Calculated properties

We ran PBEsol at r2SCAN's lattice on B on Si's site next to Pt on Si's site in diamond cubic Si in Fd-3m (charge 0, Cs but nearly C3v symmetry) and found that its mean B–Si distance over 3 neighbors of the defect B atom in a 64-site cell with one k-point is 2.075 Å.